DFT results

Q: What does RPBE give for the (001) facet of lanthanum rhodium germanide (LaRhGe3) [I4mm] (slab: large)?
A: The RPBE Ead(CO) is -1.119 eV.

Q: What does DFT-r2SCAN give for the (201) surface of Pr2NdSi2 [P4/mbm]?
A: The work function Φ is 3.21 eV.

Task: estimate the a search for surface states (r2SCAN) result for indium gallium nitride (InGa2N3) [Cmc2_1] (remark: may differ on a face or cut of like energy).
Answer: calculated band gap narrowing due to unoccupied surface states 0.07 eV, calculated in-gap extent of occupied surface states above the bulk VBM 0.10 eV and calculated total extent of surface states into the band gap 0.17 eV

Q: What does r2SCAN+rVV10 give for La4Zn2O [I4/mmm]?
A: The V/N is 26.6 Å³/atom.